Task: estimate the HSE06 ΔSCF on r2SCAN geometries result for an O atom (neighbours Ga at 1.83 Å (which has 4 O), Ga at 1.85 Å (4 O), In at 2.24 Å (5 O); 2.34 Å from the defect) at an O vacancy (charge +2; the missing O was bonded to 2 Ga and 1 Zn; nearest metals Ga at 2.1 Å, Ga at 2.4 Å, Ga at 2.8 Å, Ga at 3.0 Å and Zn at 3.2 Å) in a-InGaZnO (In:Ga:Zn = 1:4:1) (remark: not checked against measurements; a learned potential made the glass; without the cell's charged background, about 0.2 eV higher per unit of positive charge).
Answer: O 1s core-level shift (CLS) from the mean O binding energy in the pristine film 0.57 eV

Q: What does r2SCAN give for He_i diffusion in IrSi (Pnma, #62) (kick-out of Si by He, highest saddle for diffusion along [010], He coordinated by 4 Si and 6 Ir, host Si atoms displaced from their lattice sites)?
A: The shortest He-Si interatomic distance is 2.26 angstrom, the shortest He-Ir interatomic distance is 2.29 angstrom, the off-centre distance of helium from the closest ideal silicon site (vacated) is 1.37 angstrom and the He hop length is 1.70 angstrom.